| formula | symmetry | case | method | result | experiment |
|---|---|---|---|---|---|
| AgI | Fm-3m | - | r2SCAN+rVV10 | calculated bandgap energy 1.1 eV | AgI (phase not stated): band gap 2.8 eV (direct) |
| ZrLuF6 | Fm-3m, cubic | - | r2SCAN | net magnetization 0.0 μB/atom | - |
| Ag2RbSbS4 | I-42m, tetragonal | - | r2SCAN | net magnetization 0.0 μB/atom | - |
| Fe2YNaO4 | C2/m, monoclinic | - | r2SCAN+U | calculated bandgap energy 1.5 eV | - |
| CsGdO2 | P63/mmc | - | PBE | largest atom-resolved magnetic moment 6.81 Bohr magnetons; magnetic polarization J 0.00 T; ferromagnetic stabilization energy relative to the lowest competing magnetic order -7 meV per magnetic atom | - |
| GaCo2La | Pmma, orthorhombic | - | PBE | theoretical density 7.54 g cm⁻³; E_hull (compound itself excluded from the hull) 38 meV per atom; E_coh 4.53 eV atom⁻¹; DOS at the Fermi level 1.49 per eV per atom | - |
| ULa2O6 | C2/m, monoclinic | - | r2SCAN | calculated bandgap energy 2.1 eV | - |
| Co12SrB6 | R-3m, rhombohedral | double counting: fixed, kelvin: 600 | PBEsol+DMFT at 600 K with a fixed double counting | magnetic-ion character at the poorer band edge in DMFT, set to 0 if gapless or if a wide band determines the gap 0.0 % | - |
| ordered Ba0.5Sr0.5HfO3 | Cmcm, orthorhombic | - | r2SCAN | cell volume per atom 14 Å3/atom | - |
| GdSeF | P4/nmm, tetragonal | - | r2SCAN | calculated minimum vertical gap between the valence and conduction bands 1.45 eV | - |
| LaRb2S2 | R-3m, rhombohedral | - | r2SCAN+rVV10 | theoretical density 3.21 g cm⁻³; E_hull (compound itself excluded from the hull) 33 meV per atom; E_coh 4.13 eV atom⁻¹; DOS at the Fermi level 0.45 per eV per atom | - |
| Ni9H | I4/mmm, tetragonal | transition: Curie | PBE force theorem, mean field | mean-field T_C from force-theorem exchange parameters 365 K | - |
| Pb12Ni2Ca3 | I4/mmm, tetragonal | - | r2SCAN | formation enthalpy -0.2 eV atom⁻¹ | - |
| PbSbBF10 | P1, triclinic | - | r2SCAN+rVV10 | cell volume per atom 14 Å3/atom | - |
| FeGdSi | P4/nmm, tetragonal | wavelength: 633, thickness: 10 | r2SCAN, for the best-conducting or the mean polarisation | ħω_p of the lowest plasmon (most conductive polarisation or polarisation average) 15.90 eV | - |
| Sr6N3H2I | P-3m1, trigonal | - | r2SCAN | theoretical density 4.35 g cm⁻³; E_hull (compound itself excluded from the hull) 11 meV per atom; E_coh 3.52 eV atom⁻¹ | - |
| TcMoNa2O6 | P2_1/c, monoclinic | - | r2SCAN+rVV10 | theoretical density 5.05 g cm⁻³; E_hull (compound itself excluded from the hull) 40 meV per atom; E_coh 5.26 eV atom⁻¹; DOS at the Fermi level 0.08 per eV per atom | - |
| ZnGd4Li | P4/mmm, tetragonal | - | PBE | largest atom-resolved magnetic moment 7.32 Bohr magnetons; magnetic polarization J 0.00 T; abs((N_↑ − N_↓)/(N_↑ + N_↓)) at E_F 0.0 %; ferromagnetic stabilization energy relative to the lowest competing magnetic order -4 meV per magnetic atom | - |
| NaB3O5 | Cc, monoclinic | without spin polarization | PBE | theoretical density 2.35 g cm⁻³; E_coh 6.30 eV atom⁻¹ | (Na2O)0.25(B2O3)0.75 (alloy, amorphous): density 2.266 g/cm³ (annealed glass, batch composition, Archimedes in kerosene) |
| LuHfTaO6 | P-6 | - | r2SCAN | theoretical density 11.93 g cm⁻³; E_hull (compound itself excluded from the hull) 157 meV per atom; E_coh 7.43 eV atom⁻¹ | - |
| MnTlCs4S4 | I222, orthorhombic | - | PBE | cell volume per atom 38 Å3/atom | - |
| Co2Na3S4 | Cm, monoclinic | - | r2SCAN | largest atom-resolved magnetic moment 2.10 Bohr magnetons; magnetic polarization J 0.00 T; abs((N_↑ − N_↓)/(N_↑ + N_↓)) at E_F 0.0 %; ferromagnetic stabilization energy relative to the lowest competing magnetic order -58 meV per magnetic atom | - |
| KNaNi2O4 | C2/m | start: r²SCAN | spin-polarised G₀W₀@r2SCAN (with PBEsol+U's spin-orbit coupling added) | E_g (r²SCAN+G₀W₀+SOC) 1.16 eV; CBM spin splitting (G0W0+SOC, r²SCAN starting point) 0.00 eV; energy of the lowest unoccupied d level above the conduction band minimum (G0W0 on r2SCAN, with SOC) 0.00 eV | - |
| thortveitite-type In2Si2O7 | - | gap: HSE06, wavelength: 589, thickness: 500 | an independent-particle absorption spectrum (r2SCAN, shifted to HSE06's gap) | Abbe number (ν_d) 54.0 | - |
| Be3Rh2Eu | P6/mmm, hexagonal | - | PBE | theoretical density 7.45 g cm⁻³; E_hull (compound itself excluded from the hull) 65 meV per atom; E_coh 4.51 eV atom⁻¹; DOS at the Fermi level 0.60 per eV per atom | - |
| Na2RbBO3 | Pmmn, orthorhombic | - | HSE06 | calculated bandgap energy 3.3 eV | - |
| Ir3V9Si4 | Pmm2, orthorhombic | - | r2SCAN | largest atom-resolved magnetic moment 0.50 Bohr magnetons; magnetic polarization J 0.00 T; abs((N_↑ − N_↓)/(N_↑ + N_↓)) at E_F 2 %; ferromagnetic stabilization energy relative to the lowest competing magnetic order -2.6 meV per magnetic atom | - |
| Cs2Ta3I5Cl4 | C2/m | - | rev-vdW-DF2 | theoretical density 5.37 g cm⁻³; E_hull (compound itself excluded from the hull) 9 meV per atom | - |
| Na2MnSO4F2 | C2/c, monoclinic | - | the learned potential PET-OMATPES (at r2SCAN's structures) | MLIP formation energy -2.305 eV atom⁻¹; MLIP energy relative to the mixture or to the other trial 18 meV per atom; MLIP pressure at the DFT cell -1.1 GPa | - |
| SnFeBa2O6 | I4/mmm, tetragonal | - | r2SCAN | calculated bandgap energy 0.3 eV | - |
| FeMn3Sb4 | P-3m1, trigonal | double counting: fixed, kelvin: 600 | PBEsol+DMFT at 600 K with a fixed double counting | magnetic-ion character at the poorer band edge in DMFT, set to 0 if gapless or if a wide band determines the gap 0.0 % | - |
| FeVSiO5 | C2/c | - | r2SCAN+U | largest atom-resolved magnetic moment 3.99 Bohr magnetons; magnetic polarization J 0.39 T; ferromagnetic stabilization energy relative to the lowest competing magnetic order -134 meV per magnetic atom | - |